La3Ag3Sb4 (I-43d) was studied in r2SCAN+rVV10, where its La 5d PDOS per atom integrated over occupied states equals 2.2, its occupied La 5d band center relative to the valence band maximum equals -2.30 eV, its La 4f PDOS per atom integrated over occupied states equals 0.2, its occupied La 4f band center relative to the valence band maximum equals -1.49 eV, its Ag 4d PDOS per atom integrated over occupied states equals 9.7 and its occupied Ag 4d band center relative to the valence band maximum equals -5.26 eV.

C15H11NO2 (P-1) was studied in r2SCAN+rVV10, where its C 2p PDOS per atom integrated over occupied states equals 2.7, its occupied C 2p band center relative to the valence band maximum equals -4.49 eV, its H 1s PDOS per atom integrated over occupied states equals 0.7, its occupied H 1s band center relative to the valence band maximum equals -5.23 eV, its O 2p PDOS per atom integrated over occupied states equals 4.6 and its occupied O 2p band center relative to the valence band maximum equals -3.30 eV.

Within r²SCAN, K3Lu(PO4)2 (P-3) is found to have a P 3p PDOS per atom integrated over occupied states of 1.1, an occupied P 3p band center relative to the valence band maximum of -4.66 eV, an O 2p PDOS per atom integrated over occupied states of 5.1 and an occupied O 2p band center relative to the valence band maximum of -2.35 eV.

Pd5GeBi (P4/mmm) was studied in r²SCAN, where its Bi 6s PDOS per atom integrated over occupied states equals 1.7, its barycentre of the filled part of the Bi 6s band referenced to the Fermi energy equals -11.45 eV, its Bi 6p PDOS per atom integrated over occupied states equals 3.1 and its barycentre of the filled part of the Bi 6p band referenced to the Fermi energy equals -4.40 eV.

Ba2Ni2In (R-3m) was studied in r2SCAN+rVV10, where its Ba 5p PDOS per atom integrated over occupied states equals 6.0, its barycentre of the filled part of the Ba 5p band referenced to the Fermi energy equals -14.26 eV, its Ni 3d PDOS per atom integrated over occupied states equals 9.0, its barycentre of the filled part of the Ni 3d band referenced to the Fermi energy equals -1.58 eV, its In 5s PDOS per atom integrated over occupied states equals 1.5 and its barycentre of the filled part of the In 5s band referenced to the Fermi energy equals -6.15 eV.

Bi2Sb2Te3 (R-3m) was studied in r2SCAN+rVV10, where its Sb 5p PDOS per atom integrated over occupied states equals 2.8, its Te 5s PDOS per atom integrated over occupied states equals 1.9, its barycentre of the filled part of the Te 5s band referenced to the Fermi energy equals -11.69 eV, its Te 5p PDOS per atom integrated over occupied states equals 4.2 and its barycentre of the filled part of the Te 5p band referenced to the Fermi energy equals -3.23 eV.

InSnF3 (Cmc2_1) was studied in r2SCAN+rVV10, where its In 5s PDOS per atom integrated over occupied states equals 1.6, its occupied In 5s band center relative to the valence band maximum equals -1.74 eV, its In 5p PDOS per atom integrated over occupied states equals 0.7, its occupied In 5p band center relative to the valence band maximum equals -3.14 eV, its Sn 5s PDOS per atom integrated over occupied states equals 1.7 and its occupied Sn 5s band center relative to the valence band maximum equals -4.21 eV.

Bi2Cu(SeO3)4 (P21/c) was studied in r2SCAN+U, where its Bi 6s PDOS per atom integrated over occupied states equals 1.9, its occupied Bi 6s band center relative to the valence band maximum equals -8.07 eV, its Bi 6p PDOS per atom integrated over occupied states equals 1.3, its occupied Bi 6p band center relative to the valence band maximum equals -3.93 eV, its Cu 3d PDOS per atom integrated over occupied states equals 9.2 and its occupied Cu 3d band center relative to the valence band maximum equals -3.23 eV.